Simulation summary

We ran HSE06 on Li on Ca's site in CaF2 (Fm-3m) and found that its nearest-neighbor Li-F distance (charge state +1) is 2.02 angstrom and its magnitude of the Li displacement from its lattice site for defect charge +1 is 0.69 angstrom.